First-principles data

When the (010) surface of IrSbS (Pmn21) (9.8 Å film) is calculated with LDA, the surface energy σ is 2.06 J/m^2.
We ran EAM (force field) on the (0 1 0) face of TaWMo2 (Cmm2, #35) (film 6.8 angstroms in thickness) and found that its surface energy σ is 2.22 J/m^2.
We ran LAK on the (1 1 0) face of SrCaTe2 (P4/mmm, #123) (film 19.4 angstroms in thickness) (remark: doubtful: it includes the strain energy of another functional's geometry) and found that its surface energy σ is 0.32 J/m^2.
When the (10-10) face of hexagonal close-packed Pd (film 4.7 angstroms in thickness) is calculated with MEAM (force field), the surface energy σ is 1.24 J/m^2. In experiments on Pd (fcc, Fm-3m), the mean surface energy is 2.1 J/m².
When the (1 1 0) face of wakefieldite (YVO4) (film 5.0 angstroms in thickness) is calculated with PET-MAD-S 1.6 (machine-learned potential), the surface energy σ is 0.89 J/m^2.
We ran PET-OMat-S (machine-learned potential) on the (11-20) face of InGa2PAs2 (P3m1, #156) (film 4.1 angstroms in thickness) and found that its surface energy σ is 0.39 J/m^2.
We ran PBEsol on the (10-10) face of MnNbP2 (P-3m1, #164) (film 11.3 angstroms in thickness) and found that its surface energy σ is 1.77 J/m^2.
When the (11-20) face of SnGeSe2 (R3m, #160) (film 4.1 angstroms in thickness) is calculated with PBE, the surface energy σ is 0.13 J/m^2.
We ran PBE on the (0 0 1) face of B33 ZrNi (film 8.1 angstroms in thickness) and found that its surface energy σ is 1.86 J/m^2.
When the (1 1 1) face of fluorite CdF2 (film 19.0 angstroms in thickness) is calculated with PET-MAD-S 1.6+D3(BJ) (machine-learned potential), the surface energy σ is 0.62 J/m^2.
When the (001) surface of MgSiO3 (C2/m) (22.2 Å film) is calculated with MACE-MPA-0 (machine-learned potential), the surface energy σ is 1.38 J/m^2.
We ran PET-MAD-S 1.6 (machine-learned potential) on the (0 0 1) face of marcasite FeTe2 (Pnnm, #58) (film 5.8 angstroms in thickness) and found that its surface energy σ is 1.06 J/m^2.
When the (1 0 0) face of GeTiO4 (Cmmm, #65) (film 6.4 angstroms in thickness) is calculated with LDA (remark: doubtful: it includes the strain energy of another functional's geometry), the surface energy σ is 0.69 J/m^2.
We ran r2SCAN on the (11-20) surface of γ-MoC (P-6m2) (7.2 Å film) (remark: doubtful: it includes the strain energy of another functional's geometry) and found that its surface energy σ is 3.55 J/m^2.
We ran PBE on the (100) surface of α-cristobalite-like CO2 (P41212) (4.1 Å film) and found that its surface energy σ is -1.07 J/m^2.
When the (11-20) face of In2CuIrSn2 (R-3m, #166) (film 6.7 angstroms in thickness) is calculated with MACE-MPA-0 (machine-learned potential), the surface energy σ is 0.64 J/m^2.
When the (0 1 0) face of Al5P2As2Sb (Imm2, #44) (film 4.0 angstroms in thickness) is calculated with PBEsol, the surface energy σ is 0.67 J/m^2.
When the (1 0 0) face of Sc2InN3 (C2/m, #12) (film 9.5 angstroms in thickness) is calculated with LDA, the surface energy σ is 2.45 J/m^2.
We ran PET-MAD-S 1.6 (machine-learned potential) on the (0 1 0) face of MgCd3S2Se2 (Cm, #8) (film 10.5 angstroms in thickness) and found that its surface energy σ is 0.45 J/m^2.
When the (1 1 0) face of TiNbGe4 (F222, #22) (film 8.6 angstroms in thickness) is calculated with PBEsol, the surface energy σ is 2.00 J/m^2.
We ran PBE on the (110) surface of NbRu2Al (Fm-3m) (4.4 Å film) and found that its surface energy σ is 2.38 J/m^2.
We ran PBEsol on the (1 1 0) face of NaCl (film 5.9 angstroms in thickness) and found that its surface energy σ is 0.37 J/m^2. Experimentally, NaCl (Fm-3m) has a surface energy of 0.3 J/m² (experimental).
We ran PBE on the (0 1 0) face of In3Al2P3As2 (Cm, #8) (film 8.2 angstroms in thickness) (remark: doubtful: it includes the strain energy of another functional's geometry) and found that its surface energy σ is 0.62 J/m^2.
When the (1 1 0) face of fcc Ru (film 6.7 angstroms in thickness) is calculated with PBE (remark: doubtful: it includes the strain energy of another functional's geometry), the surface energy σ is 2.80 J/m^2.
We ran PET-MAD-S 1.6 (machine-learned potential) on the (11-20) surface of BiPd (P63/mmc) (4.3 Å film) and found that its surface energy σ is 0.64 J/m^2.
When the (0 0 1) face of NbPSe (Immm, #71) (film 12.4 angstroms in thickness) is calculated with SevenNet-0 (machine-learned potential), the surface energy σ is 1.16 J/m^2.
We ran PBE on the (1 1 0) face of Ti2Ag (I4/mmm, #139) (film 16.1 angstroms in thickness) (remark: doubtful: it includes the strain energy of another functional's geometry) and found that its surface energy σ is 1.84 J/m^2.
When the (0 0 1) face of HfCuGe (I4/mmm, #139) (film 6.7 angstroms in thickness) is calculated with PET-OMat-S (machine-learned potential), the surface energy σ is 1.53 J/m^2.
When the (10-10) face of GaAl (R-3m, #166) (film 8.3 angstroms in thickness) is calculated with RPBE (remark: doubtful: it includes the strain energy of another functional's geometry), the surface energy σ is 0.48 J/m^2.
We ran PBE on the (1 1 0) face of zinc-blende ZnO (film 8.2 angstroms in thickness) and found that its surface energy σ is 0.88 J/m^2.
When the (11-20) face of Ni2PAs (P-6m2, #187) (film 5.2 angstroms in thickness) is calculated with PBEsol, the surface energy σ is 1.12 J/m^2.
When the (1 0 0) face of GaAl2As3 (Imm2, #44) (film 10.2 angstroms in thickness) is calculated with r2SCAN (remark: doubtful: it includes the strain energy of another functional's geometry), the surface energy σ is 0.81 J/m^2.